DFT results

formula, space group, system, theory, remark, result
gaseous Mg(O2CH)2, -, name: bis(formato)magnesium, CCSD(T)//ωB97X-D3(BJ), not checked against measurements; the ion is at best metastable, EA_adiab 0.06 eV; anion VDE 1.01 eV
"P–Cd pair (neutral atoms, isolated)", -, "lowest electronic state found, head-on collision, vs. center-of-mass energy", scalar-relativistic ωB97M-V, not checked against measurements, distance of closest approach at 1 eV 2.027 angstrom; distance of closest approach at 3 eV 1.830 angstrom; distance of closest approach at 10 eV 1.571 angstrom; distance of closest approach at 30 eV 1.304 angstrom; distance of closest approach at 100 eV 1.021 angstrom; distance of closest approach at 300 eV 0.793 angstrom
"S-substituted wurtzite ZnO(10-10) (0.7 O per nm² replaced, starting from the bare surface)", -, "reaction O(surface) + H2S(g) → S(surface) + H2O(g), surface unit cell of 1.34 nm²", RPBE//r2SCAN+rVV10, not checked against measurements, average ΔE of reaction over the coverage range from zero to the present coverage -1.11 eV
Ta5Ge3, "I4/mcm, no. 140", structure optimized with r2SCAN, r2SCAN meta-GGA, -, "product of bulk resistivity and electron mean free path for current along a, with constant mean free path 29.5 ×10⁻¹⁶ Ω m²; (ρ₀λ)_c, constant mean free path 23.1 ×10⁻¹⁶ Ω m²; resistivity-mean free path product ρλ in the constant-λ approximation (from the orientationally averaged conductivity) 27.0 ×10⁻¹⁶ Ω m²"
*CH2OH → *CH2 + *OH on the Si-terminated (111) facet of NiSi2, -, -, harmonic transition-state theory on RPBE//rev-vdW-DF2, -, "log10 k_fwd (s⁻¹) at 200 °C 3.0; log10 k_fwd (s⁻¹) at 300 °C 4.7; log10 k_fwd (s⁻¹) at 400 °C 5.8; log10 of the reverse rate constant in s⁻¹ at 300 °C, per site at unit coverages -2.9"
reaction Ru(cod)(CO)3* + O* → Ru(cod)(CO)2* + CO2* on Ru(0001), -, "cod: 1,5-cyclooctadiene", RPBE//rev-vdW-DF2, "a ligand is bound by another atom than usual; only an estimate, as no saddle converged", E_act vs. separately adsorbed reactants 1.73 eV
interstitial O in a-InGaZnO4 at a reduced density of 5.24 g/cm³, -, "at a site where it rests at charge 0 as a peroxide ion, with O bonded to Ga at 1.93 Å, In at 2.28 Å, and O bonded to Zn at 1.96 Å, In at 2.22 Å, Fermi level at the conduction band minimum, against ½O2", DD-PBE0, "a learned potential made the glass; not checked against measurements, and a related check on crystals missed; one site in one model", E_f (q = 0) 1.12 eV; E_f (q = -2) -1.65 eV
diamond-cubic germanium, "Fd-3m, no. 227", "single vacancy neighboring a H interstitial (V_Ge–H_i), M_tot = 1 μ_B at q = -2, M_tot = 0 μ_B at q = -3", HSE06 hybrid DFT, less sure for a partly filled level; such values missed their lab check, free-to-bound emission linewidth at 0 K (electron capture in charge state -2) 0.07 eV; free-to-bound emission linewidth at 0 K (hole capture in charge state -3) 0.06 eV
the gas-phase dissociative electron attachment e⁻ + n-C3F7I → CF3CFCF2I⁻ (as loosely held pieces) + F, -, parent molecule: heptafluoro-1-iodopropane, PBE0-D3(BJ)//ωB97X-D3(BJ), not checked against measurements, thermodynamic threshold (T = 0 K) 1.31 eV
thermally activated ALD of PtSi using Pt(PF3)4/SiH2Cl2 cycles on PtSi(011) terminated by silicon (cell edges b < a < c), -, "doses: 10 Pa for 2 s then 100 Pa for 10 s, with 5 s purges", a mean-field microkinetic model on r2SCAN+rVV10//rev-vdW-DF2 (worse than guessing on published processes), "this model missed its lab check; growth from the precursor alone may be false; saturation is unsure, as dense layers rebuild the surface; unlimited, CVD-like growth from an endless supply of gas, off the film's composition, with solid Pt5P2 favoured; not yet steady", net Pt atom uptake per ALD cycle at 300 °C 0.23 atoms/nm²; net Si atom uptake per ALD cycle at 300 °C 0.00 atoms/nm²
Nb(110) with 3.3×10¹⁴ cm⁻² Br adsorbed on the terrace, -, "etch step *NbBr3 + *Br → NbBr4(g) (the Nb is an adatom, and takes Br from the terrace), surface unit cell of 1.23 nm²", r2SCAN+rVV10, not checked against measurements, "reaction energy, final state the adsorbed product in its most stable form found 0.12 eV"
ordered In0.125Al0.875N, "Cm, no. 8", "Mo substitutional on In (Mo_In), atomically ordered alloy", HSE06 hybrid DFT, -, "d_min(Mo–N), q = 0 1.98 angstrom; Mo off-site displacement, q = 0 0.18 angstrom; d_min(Mo–N), q = -1 2.04 angstrom; Mo off-site displacement, q = -1 0.16 angstrom"
CH2C(CH)O adsorbed on Cu(111), -, -, rev-vdW-DF2, -, total net Bader charge summed over the adsorbate atoms -1.03 e; ΔΦ upon adsorption (1 adsorbate per 0.9 nm²) -0.18 eV; highest harmonic wavenumber of the adsorbate 3068 cm^-1
"Rb–Rh pair (neutral atoms, isolated)", -, "lowest-energy state found, separate α and β spatial orbitals", scalar-relativistic LDA, unlike r2SCAN's, twice the total spin projection (2S_z) at 0.4 Å 2
the reaction CH3N(CH3)CHCH2* → CH3N(CH3)CCH2* + H* on Al/Ni-terminated NiAl(110), -, -, harmonic transition-state theory on rev-vdW-DF2, this method missed its lab check on barriers, "log10 k_fwd (s⁻¹) at 200 °C 4.0; log10 k_fwd (s⁻¹) at 300 °C 5.7; log10 k_fwd (s⁻¹) at 400 °C 6.9; log10 of the reverse rate constant in s⁻¹ at 300 °C, per site at unit coverages 5.3; log10 γ at 300 °C, γ = reaction probability per gas-surface collision -5.2"
self-supporting (100)-cut sheet of tetragonal anatase (I41/amd) TiO2 made up of 8 layers of cations, -, "2×1 slab, coverage of 7 H2O per 72 Å² on each face", r2SCAN+rVV10, not checked against measurements, mean d(M–OH) for surface OH bonded to 2 cations 2.00 angstrom; mean Bader charge q_B of surface OH species shared by 2 metal centres -0.61 e; mean Bader charge of surface H2O species with no bonded cation neighbors 0.01 e; ⟨M–H2O⟩ bond length for surface H2O on 1 metal center 2.20 angstrom; average Bader charge of surface H2O bonded to 1 cation 0.02 e
a regular In-O bond near the interface of amorphous Al2O3 on bixbyite In2O3(001), -, "0.3 Å into the amorphous Al2O3 from interface 1, total charge 0, reaction: In-O + H2 → In-H + H-O", RPBE + transition-state theory with a kT/h prefactor, one path at one site in one model; the bonds that change differ from those named; the products have a lower arrangement; not checked against measurements, "log10(k_reverse [s⁻¹]) at 125 °C, incl. ZPE 5.8; log10(k_reverse [s⁻¹]) at 400 °C, incl. ZPE 8.9"
rhombohedral antimony telluride, "R-3m, no. 166", "P interstitial (P_i), chemical potentials referenced to the elemental phases", rev-vdW-DF2 with HSE06 band edges, an unsure finite-size correction; a lower state may be missing; not checked against measurements, defect formation energy at mid-gap 1.66 eV; q minimizing the formation energy E_f(q) at E_F = E_g/2 above the VBM -1 e
the reaction CF3CO* → CCF3* + O* on Ir(111), -, -, harmonic transition-state theory on RPBE//rev-vdW-DF2, -, "log10 k_fwd (s⁻¹) at 200 °C -3.9; log10 k_fwd (s⁻¹) at 300 °C -0.9; log10 k_fwd (s⁻¹) at 400 °C 1.1; log10 of the reverse rate constant in s⁻¹ at 300 °C, per site at unit coverages -3.2"
α-quartz silica, -, "Fe substitutional on Si (Fe_Si), M_tot = 5 μ_B at q = -1, M_tot = 4 μ_B at q = -2", r2SCAN meta-GGA, -, offset ΔQ of the potential energy curve minima for charge states -1 and -2 2.56 amu^½ Å; maximum ionic displacement between the -1 and -2 charge states 0.21 angstrom
gas-phase DEA pathway from RuH(PF3)3 to the fragment anion PF3⁻ and its neutral counterpart RuH(PF3)2, -, -, PBE0-D3(BJ)//ωB97X-D3(BJ), not checked against measurements, thermodynamic threshold (T = 0 K) 1.96 eV
fluorine substituting for oxygen in amorphous indium gallium zinc oxide (In:Ga:Zn = 5:1:3), -, "n-type limit (E_F at the CBM), references ½F2 and ½O2", DD-PBE0, "a learned potential made the glass; not checked against measurements; some sites trap no further electrons; some of its traps are shallow in r2SCAN, and may ionise in a larger cell", site-to-site variation (standard deviation) of ΔH_f for the defect with charge -1 0.68 eV
N2 adsorbate on the clean (110) surface of tungsten, -, "undissociated, 0.88 molecules/nm²", r2SCAN+rVV10, -, deformation energy of the surface 0.16 eV; E(adsorbate in adsorbed geometry) − E(relaxed free adsorbate) 2.59 eV; interaction energy between the deformed adsorbate and the deformed surface -4.73 eV; nonlocal dispersion component of E_ads -0.24 eV; change in zero-point energy upon adsorption 0.02 eV; highest harmonic vibrational frequency of the adsorbate 1092 cm^-1
O at the asymmetric 61.9° grain boundary (1 -5 5)/(-7 -1 1) (Σ17) in bcc Mo, -, "minimum-energy arrangement found, solute density 2.82 atoms nm⁻²", r2SCAN + Landauer transport, this method missed its lab check on pure metals' clean boundaries; the solute changed the boundary's structure; a lower structure may exist, "solute-induced increase in specific grain boundary resistance 0.195 fΩ m²; area-specific resistance 1.15 fΩ m²; average electron reflection coefficient, incident from the (1 -5 5) grain 56.8 %; average electron reflection coefficient, incident from the (-7 -1 1) grain 59.1 %; specific Landauer conductance (per unit area) 0.5055 ×10¹⁵ S/m²"